Calculated properties

Compound & Space group & Case & Theory & Remark & Result \\
\hline
F-terminated Si(100)-(2×1) (one F per dimer atom) & - & Cl atom (in AlCl2; bonded to Al; Cl-Al 2.13 Å) of reacted AlCl3 (split into AlCl2F (with F from the slab, on F) and Cl (on Si)), coverage 0.85 per nm² & r2SCAN+rVV10 & other products may be lower & vertical offset Δz from the highest non-H atom of the pre-adsorption surface 0.1 Å \\
wurtzite GaN co-doped with Li (4.17% of cation sites) and Nb (4.17% of cation sites) & - & stress-free, one quasi-random Ga44Li2Nb2N48 cell, single domain & r2SCAN & the same calculation in r2SCAN+rVV10 missed its lab check & piezoelectric charge constant d33 3.0 pm/V; piezoelectric charge constant d31 -1.4 pm/V; piezoelectric charge constant d15 -2.8 pm/V; effective piezoelectric coefficient d33,f of a clamped film along c 2.26 pm/V \\
a free-standing (011) film of 8 cation layers cut from polar orthorhombic (Pca21) HfO2 & - & polar axis c, with 3 × (O added as a peroxide) on each face per 37 Å² cell & r2SCAN+rVV10 & not checked against measurements & interplanar spacing of cation planes 7 and 8, indexed from the surface the polarization points toward 1.634 Å \\
β-gallium(III) oxide & #12 & substitutional Co impurity at the Ga site (Co$_{\mathrm{Ga}}$), charge -1, spin 3/2, on the Ga site with 6 O at a mean 2.00 Å, about Cs symmetry, nucleus: Ga with 4 O at 1.84 Å, 3.44 Å from the atom with the most spin, mean of 2 alike & HSE06 & - & ⁶⁹Ga quadrupole coupling constant -15.5 MHz; η$_Q$ 0.80; Voronoi atomic spin population ρ 0.002 electrons; p contribution to the site's PAW-sphere spin magnetisation 0.001 electrons \\
a 3-atom Ti cluster on Ta(110) & - & lowest flat-lying form & r2SCAN+rVV10 & - & d$_{min}$(Ti-Ti) in the cluster 2.89 Å; shortest distance to a surface Ta atom 2.58 Å; total Bader charge of the cluster 1.39 e; cluster-projected net spin moment, Hirshfeld scheme 1.3 μ_B; binding energy of the cluster to the surface, relative to the free cluster in the same frozen geometry (positive if bound) 11.65 eV \\
a-TiO$_2$ with a surface OH coverage of 4.1 per nm² & - & reaction C5H13O3Si* + H2O → C5H14O3Si + OH* at a full inhibitor layer of trimethoxy(propyl)silane (bound by Si(nPr)(OMe)3 + H* → SiC5H13O2* + CH4O; 2.0 per nm²), 1.46 nm² cell, gas at 10 Pa & transition-state theory on r2SCAN+rVV10 & this method missed its lab check on layers' densities and losses; one patch of a glass that a learned potential made; the loss may only thin the layer; the reference surface relaxed to a lower form; with estimated vibrations & log₁₀ of the net reaction rate per surface site (s⁻¹) at 150 °C, side reactions ignored -8.6; log₁₀ of the net reaction rate per surface site (s⁻¹) at 250 °C, side reactions ignored -5.5; log₁₀ of the net reaction rate per surface site (s⁻¹) at 350 °C, side reactions ignored -3.4; log₁₀ of the net reaction rate per surface site (s⁻¹) at 450 °C, side reactions ignored -2.0 \\
a-SiO$_2$ with a surface OH coverage of 4.1 per nm² & - & HfCl4 adsorbed on a full inhibitor layer of benzotriazole (bound by benzotriazole + OH* → C6H4N3* + H2O; 2.1 per nm²), less one molecule per cell,, 1.45 nm² cell, gas at 10 Pa & transition-state theory on rev-vdW-DF2//r2SCAN+rVV10 & not checked against measurements; one patch of a glass that a learned potential made; the reference layer relaxed to a lower form; the slab has a lower form; with estimated vibrations & log₁₀ of the equilibrium fractional surface coverage of the undissociated molecule at 250 °C, reactions excluded -2.0 \\
Si$_{0.5}$Ge$_{0.5}$(100)-2×1 capped with one Cl per dimer atom & - & etch step Cl2(g) → Cl (held as an anion, near the surface but with no covalent bond to it) + Cl (on the site's own Ge and its neighbour Si), with the surface's Ge-Si (the named bond) parted (the first reaction of Cl2 near the Ge-Si dimer bond of (*Si)2(*SiCl)GeCl), at a site where one Si atom starts bonded to Cl at 2.04, Ge at 2.38, Ge at 2.39, Ge at 2.46 Å, 1.22 nm² cell & r2SCAN+rVV10 & not checked against measurements; one random arrangement of the alloy & initial-state adsorption energy E$_{ads}$ (negative values indicate binding) -0.20 eV; ΔE from the separated reactants to the product -0.28 eV \\